Computed values

| Crystal | Symmetry | System | Theory | Remark | Result |
|---|---|---|---|---|---|
| LiBC2O4F2 | Cmcm | - | DFT (LDA) | - | calculated max. energy gap near E_F 3.783 eV; calculated energy separation between the highest filled and lowest empty states 3.783 eV |
| CsKC2 | Pnma | (010) surface, 11.7 Å film | SG4 | - | VBM depth below vacuum 3.2 eV |
| Ca3PdNi | P2_1/m, no. 11 | (010) surface, 8.3 Å thick | optB88-vdW | - | mean density of states in a window of roughly ±0.2 eV centred on E_F 0.631 states/eV per atom |
| Hf5Ni | P2/m | - | DFT-PBEsol | - | calculated electronic band gap 0.0 eV |
| La3Pt2Si4 | C2/m, no. 12 | neutral Pt-on-Si antisite defect (next to 2 Pt and 1 Si), 27 atoms/cell | DFT-PBEsol | - | mean density of states in a window of roughly ±0.4 eV centred on E_F 0.605 states/eV per atom |
| InSb5Se4Te5 | Cm, no. 8 | nanosheet, N = 2 layers | r2SCAN+D3(BJ) | doubtful | VBM depth below vacuum 4.9 eV |
| ordered Zr0.25Ti0.75NH | I4mm, no. 107 | - | PET-MAD-S 1.6 (machine-learned potential) | - | E_f -0.9 eV per atom |
| Na2AgAuTe2 | P-6m2, no. 187 | - | rMGGAC | - | calculated electronic band gap 0.2 eV |
| Li2UBr6 | P-31c, no. 163 | - | r2SCAN+D3(BJ) | not the ground state | maximum site-projected spin moment 1.948 μ_B |
| InAl2P2Sb | Imm2, no. 44 | (100) surface, 12.3 Å thick | mTASK | - | VBM depth below vacuum 5.1 eV |
| AgMnSe2 | R3m | (11-20) surface, 3.7 Å film | HISS | not the ground state | net magnetization 1.0 μ_B/atom |
| ordered PuSe0.5S0.5 | P4/mmm, no. 123 | - | rMS-RPBEl | - | net magnetization 2.9 μ_B/atom |